Calculated properties

LiPbI3 in P21/m by DFT (r2SCAN) -> compression modulus 11 GPa
Y3C in Immm by r2SCAN+D4 -> compression modulus 58 GPa